First-principles data

CaZn(CO3)2 (space group P-421m)
functional: PBE0
calculated direct band gap: 6.45 eV
mass density: 3.10 g/cc
experimental value: CaZn(CO3)2 (minrecordite, R-3): density = 3.445 g/cm³ (calculated from measured cell, X-ray density)

Ni₄Pt₄Si₈H (space group Cm), no spin
functional: r2SCAN
cell volume per atom: 12.9 A^3/atom